Computed values

Crystal, Space group, Case, Method, Remark, Result
TaVWRu, #99, "-4.5% uniaxial strain along [110], other dimensions held", r2SCAN, -, average nearest-neighbor distance ⟨dNN⟩ 2.585 Å; min. W–1NN distance 2.552 Å; distance from W to its farthest first-shell neighbor 3.276 Å
BaBiO2I, I4mm, +2.25% shear strain between [100] and [001], r2SCAN, -, average nearest-neighbor distance ⟨dNN⟩ 2.600 Å; min. Bi–1NN distance 2.252 Å; distance from Bi to its farthest first-shell neighbor 2.281 Å
LuSbO4, #65, on the lattice of ScSbO4, r2SCAN, -, average nearest-neighbor distance ⟨dNN⟩ 1.970 Å; average nearest-neighbor distance at the 6-coordinate Lu site 2.135 Å
L12 CrPd3, -, +2.25% shear strain between [110] and [001], r2SCAN, not the ground state, average nearest-neighbor distance ⟨dNN⟩ 2.730 Å; min. Cr–1NN distance 2.730 Å; distance from Cr to its farthest first-shell neighbor 2.774 Å
B11 TiAg, -, +2.4% shear strain between [100] and [001], r2SCAN, -, average nearest-neighbor distance ⟨dNN⟩ 2.830 Å; min. Ag–1NN distance 2.884 Å; distance from Ag to its farthest first-shell neighbor 2.956 Å
W3Te4, #176, "+3% uniaxial strain along [1-100], other dimensions held", r2SCAN, -, average nearest-neighbor distance ⟨dNN⟩ 2.738 Å; min. Te–1NN distance 2.725 Å; distance from Te to its farthest first-shell neighbor 3.274 Å
CuCdGaS3, #8, "+3% biaxial strain in the (001) plane, other dimensions held", r2SCAN, -, average nearest-neighbor distance ⟨dNN⟩ 2.358 Å; min. Ga–1NN distance 2.270 Å; distance from Ga to its farthest first-shell neighbor 2.413 Å
ordered Ga0.625Sc0.375N, #156, on the lattice of Ga5Al3N8, r2SCAN, -, average nearest-neighbor distance ⟨dNN⟩ 1.905 Å; average nearest-neighbor distance at the 4-coordinate Sc site 1.978 Å